## ScCuO2 in P-421m
MACE-MPA-0 (machine-learned potential) results
energy of formation: -2.23 eV/atom

## S in P3₂21, #154, uniaxial strain ∥ [0001]: +1.5%, transverse dimensions constant
r²SCAN+D3(BJ) results
lowest optical phonon at the zone centre (negative if imaginary): 21.86 cm⁻¹

## Al₂SeSBr₂ in P-1, #2
LDA results
remark: doubtful: it relaxed to a cell whose proportions differ from the given one's by over 8%
mean electron mass: 0.44 m_e

## LiIn₃ in I4/mmm, #139
OFR2 results
density of states within about 0.2 eV of the Fermi level: 0.352 states/eV per atom
mean Fermi velocity: 11.61 10⁵ m/s

## LiNbO3-type ZnGeO₃ in R3c, #161
HSE results
calculated band gap: 3.68 eV

## KMgAgTe2 in I-4m2
GGA-PBEsol results
remark: without LO-TO splitting
top optical phonon: 257 cm-1

## CoTeI in Pmmn, +2.4% uniaxial strain along [100]
r²SCAN+rVV10 results
volume: 26.5 Å³/atom

## HgMn3SeTe3 in P3m1, on the lattice of HgZn3SeTe3
HSE results
net moment: 1.88 μB/atom

## Fe₅Sn in Cmmm, #65, fixed Fe₅Ge cell
GGA-PBEsol results
remark: doubtful: it relaxed to a cell whose proportions differ from the given one's by over 8%
net moment: 1.43 μB/atom

## Ga₃Al₂Bi₄Sb in P1, #1
PET-OMat-S (machine-learned potential) results
shear modulus (Hill average): 22.24 GPa
Young's modulus (Hill average): 55.41 GPa
highest zone-centre vibration of the computed cell: 274.0 cm⁻¹
energy of mixing from Ga3Al2Sb5 and Ga3Al2Bi5 in the C2 structure: 4.113 meV/atom
Poisson's ratio (Hill average): 0.246
longitudinal speed of sound in a polycrystal: 3.276 km/s

## AsNS₂F₆ in C2/m, #12, under 0.5 GPa
HSE06+D3(BJ) results
lowest optical phonon at the zone centre (negative if imaginary): 55.66 cm⁻¹

## LuMoO₄Cl in P-1, #2, +2% (001) biaxial strain
PET-OMat-S (machine-learned potential) results
energy relative to the unstrained cell: 6.155 meV/atom
mean in-plane stress, positive in tension: 2.735 GPa